{"compound": "Ga3AlO6", "space_group": "P-1", "system": "Ce on Ga's site, site 2i at 0.08 0.32 0.19", "method": "hybrid DFT (HSE06)", "transition level above valence band (+1/0) [eV]": 3.15, "transition level below conduction band (+1/0) [eV]": 1.48}
{"compound": "Ti4CO", "space_group": "I41md, tetragonal", "method": "DFT (r2SCAN)", "nearest neighbours (Ti–O) [Å]": 2.06, "nearest neighbours (Ti–C) [Å]": 2.09}
{"compound": "Ag3F8", "space_group": "P21/c", "system": "(10-1) surface, ending in AgF3 over half a plane of F and Ag", "method": "DFT (r2SCAN)", "surface energy [J/m2]": 0.24}
{"compound": "SbAtBr2", "space_group": "C2/m", "method": "r²SCAN+rVV10", "theoretical layer band gap [eV]": 2.35, "theoretical layer least direct gap [eV]": 2.56, "theoretical layer band gap with spin-orbit coupling [eV]": 1.87}
{"compound": "HoFeC2", "space_group": "Amm2, orthorhombic", "system": "neutral V_Ho, in the holmium-rich limit", "method": "DFT (r2SCAN)", "formation energy [eV]": 4.57}
{"compound": "Nb5Se4", "space_group": "I4/m, tetragonal", "system": "(110) face, Se-terminated, with Nb beneath", "method": "DFT (r2SCAN)", "work function [eV]": 3.73}
{"compound": "hexagonal WC", "space_group": "P-6m2", "system": "(10-10) surface, ending in W over C", "method": "DFT (r2SCAN)", "work function [eV]": 5.35, "expt.": "WC (P-6m2): work function 3.6 eV (298 K)"}
{"compound": "argyrodite-type Ag7TaS6", "space_group": "Pc, monoclinic", "system": "F_S, crystallographic site 2a located at 0.94, 0.25, 0.36", "method": "r²SCAN with HSE06 band edges", "transition level above valence band (+1/-1) [eV]": 1.54, "transition level below conduction band (+1/-1) [eV]": 0.15}
{"compound": "La12MgIn3", "space_group": "P4/mmm", "system": "(114) surface, ending in La12MgIn3 over La12MgIn3", "method": "DFT (r2SCAN)", "outer atoms move out from slab middle (In) [Å]": -0.23, "outer atoms move out from slab middle (Mg) [Å]": -0.07}
{"compound": "LaYZn2As2O2", "space_group": "P4mm, tetragonal", "system": "V_Zn, defect formation energy minimized over growth conditions", "method": "r²SCAN with HSE06 band edges", "remark": "further charges may be stable", "formation energy with Fermi level at valence band top (charge +2) [eV]": 1.98, "formation energy with Fermi level at valence band top (charge +1) [eV]": 1.55, "formation energy with Fermi level at valence band top (charge 0) [eV]": 1.39, "formation energy with Fermi level at valence band top (charge -2) [eV]": 1.68}
{"compound": "CuAlTeS", "space_group": "Cc", "system": "N on Te's site, in the growth that favours it most", "method": "r²SCAN with HSE06 band edges", "formation energy with Fermi level at valence band top (charge 0) [eV]": 3.19, "formation energy with Fermi level at valence band top (charge -1) [eV]": 3.27}
{"compound": "β-gallium(III) oxide", "system": "Fe_i, defect formation energy minimized over growth conditions", "method": "r²SCAN with HSE06 band edges", "remark": "further charges may be stable", "formation energy with Fermi level at valence band top (charge +4) [eV]": -5.46, "formation energy with Fermi level at valence band top (charge +3) [eV]": -4.76, "formation energy with Fermi level at valence band top (charge +2) [eV]": -2.72, "formation energy with Fermi level at valence band top (charge +1) [eV]": 0.38}
{"compound": "RbAgSe4", "space_group": "P212121, orthorhombic", "system": "As_Se, Wyckoff site 4a, (x, y, z) = (0.14, 0.36, 0.82), atomic chemical potentials minimizing the defect formation energy", "method": "r²SCAN+rVV10 with HSE06 band edges", "formation energy with Fermi level at valence band top (charge +1) [eV]": 0.45, "formation energy with Fermi level at valence band top (charge 0) [eV]": 0.90, "formation energy with Fermi level at valence band top (charge -1) [eV]": 1.92}
{"compound": "Sb2Se3 (antimony triselenide)", "space_group": "P21/c, monoclinic", "system": "(010) face, Se-terminated, with Se and 2 Sb beneath, from the bulk band edges", "method": "r²SCAN+rVV10", "electron affinity [eV]": 4.20, "expt.": "Sb2Se3 (Pnma): electron affinity 4.15 eV"}
{"compound": "ordered InAs0.75P0.25", "space_group": "Pmm2, orthorhombic", "system": "(010) face, InP-terminated, with InAs beneath, from the bulk band edges", "method": "hybrid DFT (HSE06)", "electron affinity [eV]": 4.67}
{"compound": "Sc0.5Zr0.5Al3", "space_group": "Pm-3m", "system": "random alloy", "method": "DFT (r2SCAN)", "mixing energy [meV/atom]": -8.0, "interaction parameter [eV per shared site]": -0.127, "density [g/cm³]": 3.63, "volume above Vegard's law [%]": -0.1}
{"compound": "Bi12SnO20", "space_group": "I23, cubic", "system": "(100) face, terminated by 2 O, with 2 O and 4 Bi beneath, from the bulk band edges", "method": "DFT (r2SCAN)", "electron affinity [eV]": 1.97}
{"compound": "rutile tin dioxide", "system": "In_Sn-Nb_Sn associate", "method": "hybrid DFT (HSE06)", "net spin moment (charge +1) [μB]": 1, "net spin moment (charge 0) [μB]": 0}
{"compound": "AgAsSe2", "space_group": "R-3m, rhombohedral", "system": "(11-20) face, AgAsSe2-terminated, with AgAsSe2 beneath, from the bulk band edges", "method": "hybrid DFT (HSE06)", "electron affinity [eV]": 4.47}
{"compound": "4H-silicon carbide", "system": "Cl_C-V_C associate", "method": "hybrid DFT (HSE06)", "remark": "Cl_C–v_C(-1) has rearranged away from the named sites; shallow levels aren't counted", "lowest stable charge [e]": -1}
{"compound": "GeSi2O6", "space_group": "C2/c, monoclinic", "system": "Al_Si", "method": "hybrid DFT (HSE06)", "remark": "further charges may be stable", "transition level above valence band (0/-1) [eV]": 1.37, "transition level below conduction band (0/-1) [eV]": 5.26}
{"compound": "SmOF (samarium oxyfluoride)", "space_group": "R-3m, rhombohedral", "system": "Zr_Sm", "method": "r²SCAN with HSE06 band edges", "remark": "4f levels left out", "transition level above valence band (+1/0) [eV]": 5.31, "transition level below conduction band (+1/0) [eV]": 0.93, "transition level above valence band (0/-1) [eV]": 5.50, "transition level below conduction band (0/-1) [eV]": 0.74}
{"compound": "alpha-Al2O3", "space_group": "R-3c", "system": "N on O's site next to interstitial Cu", "method": "hybrid DFT (HSE06)", "remark": "N_O–Cu_i(+5) may not be converged", "binding energy (positive if they attract) (N_O(+3) + Cu_i(+2) → N_O–Cu_i(+5)) [eV]": -1.68}
{"compound": "Ba(BF4)(PF6)", "space_group": "P-62m, hexagonal", "system": "neutral V_F, 3f position, fractional coordinates 0.41, 0, 0, F-rich chemical potential", "method": "DFT (r2SCAN)", "unrelaxed formation energy [eV]": 5.32, "change of net moment [μB]": 1}
{"compound": "monoclinic zirconium dioxide", "system": "vacancy-assisted diffusion of substitutional Cl on O sites, charge state +1", "method": "RPA+ on r²SCAN's orbitals", "remark": "At the highest saddle the closed shell isn't the lowest electronic state; this method missed its lab check", "migration barrier (within the (1 0 0) plane) [eV]": 2.57}
{"compound": "MgZnTeSe", "space_group": "R3m, rhombohedral", "system": "hole self-trapping", "method": "r²SCAN+rVV10", "remark": "no self-trapped carrier was found", "trapping energy [eV]": 0.00}
{"compound": "ordered W0.5Mo0.5S2", "space_group": "Cmm2, orthorhombic", "system": "Ni_W", "method": "r²SCAN+rVV10 with HSE06 band edges", "unpaired electrons (charge +1)": 1, "unpaired electrons (charge 0)": 2, "unpaired electrons (charge -1)": 1, "unpaired electrons (charge -2)": 0.00}
{"compound": "Si (silicon)", "system": "C_Si-Cu_i associate", "method": "hybrid DFT (HSE06)", "remark": "C_Si–Cu_i(0) is lower with its parts further apart; the host may rearrange around C_Si–Cu_i(-1)", "metastable transition level above valence band (0/-1) [eV]": 0.87, "metastable transition level below conduction band (0/-1) [eV]": 0.27}
{"compound": "CaSc2O4 (calcium scandate)", "space_group": "Fd-3m, cubic", "system": "V_Ca", "method": "r²SCAN with HSE06 band edges", "emission width at 300 K (electron capture at charge -1) [eV]": 0.70}
{"compound": "ZrS2 (zirconium disulfide)", "space_group": "P63mc, hexagonal", "system": "S_i", "method": "hybrid DFT (HSE06)", "transition level above valence band (+2/0) [eV]": 0.61, "transition level below conduction band (+2/0) [eV]": 1.17, "transition level above valence band (0/-2) [eV]": 1.74, "transition level below conduction band (0/-2) [eV]": 0.04}
{"compound": "LaBi3S6", "space_group": "P21/m, monoclinic", "system": "neutral V_La, in the lanthanum-rich limit", "method": "r²SCAN+rVV10", "unrelaxed formation energy [eV]": 10.09}
{"compound": "Ba4AgAuO6", "space_group": "Cmcm", "system": "(110) surface, ending in Ag over O and 2 Ba, from the bulk band edges", "method": "DFT (r2SCAN)", "ionization energy [eV]": 3.54}